| Compound | Symmetry | System | Method | Remark | Total magnetic moment per atom [Bohr magnetons per atom] |
|---|---|---|---|---|---|
| La2RuAlO6 | Fm-3m | - | DFT-r2SCAN | - | 0.1 |
| GeCo | Pm-3m | antiferromagnetic order between adjacent (111) planes | DFT-r2SCAN | - | 0.0 |
| MoNbTi2O8 | C2/m | - | optB88-vdW | - | 0.2 |
| TiZn2 | P63/mmc | - | DFT-PBE | doubtful | 0.4 |